Calculated properties

formula & system & theory & remark & result \\
\hline
substitutional Mo at a site 2.3 Å below the Pd(111) surface & - & RPBE on rescaled rev-vdW-DF2 geometries & the same calculation in rev-vdW-DF2 missed its lab check on pure metals & formation energy of substitutional Mo on the Pd site (referenced to the elemental solids) -1.29 eV; ΔE$_{seg}$ (this site minus the equivalent site at 4.5 Å depth) -0.17 eV \\
single Ag_Si defect 0.6 Å beneath the Si-terminated (111) surface of C54-TiSi$_2$ & lattice parameters a < b < c & BEEF-vdW on rescaled rev-vdW-DF2 geometries & the same calculation in rev-vdW-DF2 missed its lab check on pure metals; the clean surface is partly reconstructed; metastable, as a structure with a displaced host atom lies lower & formation energy of substitutional Ag on the Si site (referenced to the elemental solids) 0.95 eV; ΔE$_{seg}$ (this site minus the equivalent site at 4.4 Å depth) -1.21 eV \\
W substituting for one Si atom in the top layer of the Co/Si-terminated CoSi$_2$(110) surface & off-site relaxation of W & rev-vdW-DF2 & this method missed its lab check on pure metals & formation energy of substitutional W on the Si site (referenced to the elemental solids) 1.96 eV; ΔE$_{seg}$ (this site minus the equivalent site at 3.8 Å depth) 0.93 eV \\
B_Ta defect 3.3 Å beneath the Si-terminated (10-12) surface of TaSi$_2$ & off-site relaxation of B & BEEF-vdW on rescaled rev-vdW-DF2 geometries & the same calculation in rev-vdW-DF2 missed its lab check on pure metals; metastable, as the impurity lies lower away from the site & E$_{form}$(B_Ta) with respect to BH$_3$(g) − 3/2 H$_2$(g) and solid Ta 2.95 eV \\
P in place of one Si atom in the top plane of the Si-terminated hexagonal MoSi2(10-11) surface & - & rev-vdW-DF2 & this method missed its lab check on pure metals & E$_{form}$(P_Si) with respect to PH$_3$(g) − 3/2 H$_2$(g) and solid Si -1.00 eV; ΔE$_{seg}$ (this site minus the equivalent site at 4.5 Å depth) -0.92 eV \\
substitutional F at a site 4.0 Å below the Rh(110) surface & - & rev-vdW-DF2 & this method missed its lab check on pure metals & formation energy of substitutional F on the Rh site relative to HF(g) − 1/2 H$_2$(g) and Rh(s) 3.60 eV; ΔE$_{seg}$ (this site minus the equivalent site at 5.2 Å depth) 0.03 eV \\
B in place of one Cu atom 5.4 Å below the Cu(100) surface & - & RPBE on rescaled rev-vdW-DF2 geometries & the same calculation in rev-vdW-DF2 missed its lab check on pure metals & E$_{form}$(B_Cu) with respect to BH$_3$(g) − 3/2 H$_2$(g) and solid Cu 1.06 eV \\
Hf substituting for one Si atom in the top layer of the Ni/Si-terminated NiSi(111) surface & b < a < c setting & BEEF-vdW on rescaled rev-vdW-DF2 geometries & the same calculation in rev-vdW-DF2 missed its lab check on pure metals & formation energy of substitutional Hf on the Si site (referenced to the elemental solids) 0.06 eV; ΔE$_{seg}$ (this site minus the equivalent site at 4.9 Å depth) -0.37 eV \\
N in place of one Ir atom in the top plane of the stepped Ir(211) surface & N relaxes off the site & rev-vdW-DF2 & this method missed its lab check on pure metals & E$_{form}$(N_Ir) with respect to NH$_3$(g) − 3/2 H$_2$(g) and solid Ir 0.98 eV; ΔE$_{seg}$ (this site minus the equivalent site at 4.6 Å depth) -3.53 eV \\
substitutional Rh at a site 4.4 Å below the Mo(110) surface & - & RPBE on rescaled rev-vdW-DF2 geometries & the same calculation in rev-vdW-DF2 missed its lab check on pure metals & formation energy of substitutional Rh on the Mo site (referenced to the elemental solids) 0.53 eV \\
Al in place of one Ru atom 4.4 Å below the Ru(10-11) surface & - & BEEF-vdW on rescaled rev-vdW-DF2 geometries & the same calculation in rev-vdW-DF2 missed its lab check on pure metals & formation energy of substitutional Al on the Ru site (referenced to the elemental solids) -0.72 eV \\
W in place of one Al atom in the top plane of the Al-terminated Al3Ta(110) surface & - & RPBE on rescaled rev-vdW-DF2 geometries & the same calculation in rev-vdW-DF2 missed its lab check on pure metals & formation energy of substitutional W on the Al site (referenced to the elemental solids) 2.53 eV; ΔE$_{seg}$ (this site minus the equivalent site at 5.3 Å depth) 0.78 eV \\
O_Al in γ-TiAl(110) (Al termination, depth 2.7 Å) & 4-atom cell indexing, off-site relaxation of O & BEEF-vdW on rescaled rev-vdW-DF2 geometries & the same calculation in rev-vdW-DF2 missed its lab check on pure metals & energy to replace one aluminum atom with oxygen, using gaseous H$_2$O minus H$_2$ as the source and solid aluminum as the sink 0.52 eV; ΔE$_{seg}$ (this site minus the equivalent site at 5.5 Å depth) -0.15 eV \\
Hf_Co in CoSi(100) (Co/Si-terminated, site depth 0.9 Å) & - & RPBE on rescaled rev-vdW-DF2 geometries & the same calculation in rev-vdW-DF2 missed its lab check on pure metals; the clean slab may be magnetic & substitution energy of Hf for Co relative to solid Hf and ferromagnetic bulk Co 0.13 eV \\
θ-CuAl$_2$(001) slab with one Mg atom substituted at the Cu site 1.0 Å below its Al-terminated surface & - & RPBE on rescaled rev-vdW-DF2 geometries & the same calculation in rev-vdW-DF2 missed its lab check on pure metals & formation energy of substitutional Mg on the Cu site (referenced to the elemental solids) 1.07 eV; ΔE$_{seg}$ (this site minus the equivalent site at 3.5 Å depth) -0.57 eV \\
Ag-substituted RuAl(100) (Al-terminated, one Al → Ag, site depth 5.8 Å) & - & r²SCAN+rVV10 on rescaled rev-vdW-DF2 geometries & the same calculation in rev-vdW-DF2 missed its lab check on pure metals & formation energy of substitutional Ag on the Al site (referenced to the elemental solids) 3.71 eV \\
P_Si in WSi$_2$(112) (tetragonal phase, Si termination, depth 2.5 Å) & - & rev-vdW-DF2 & this method missed its lab check on pure metals & E$_{form}$(P_Si) with respect to PH$_3$(g) − 3/2 H$_2$(g) and solid Si -0.32 eV; ΔE$_{seg}$ (this site minus the equivalent site at 4.4 Å depth) -0.03 eV \\
Si_Al in NiAl(110) (Al/Ni-terminated, site depth 4.2 Å) & - & RPBE on rescaled rev-vdW-DF2 geometries & the same calculation in rev-vdW-DF2 missed its lab check on pure metals & formation energy of substitutional Si on the Al site (referenced to the elemental solids) 0.39 eV \\